Calculated properties

DFT (r2SCAN) run on CaGaScZn(1 1 0) slab (space group F4̄3m), 9.7 Å film finished: surface formation energy = 0.96 J/m2